BeRbCl3(010) slab (Cmc21), 6.9 Å slab / HSE06 hybrid DFT / ionization energy: 7.59 eV